Calculated properties

As4 Sn3 [P-43m] / TPSS / calculated band gap 0.49 eV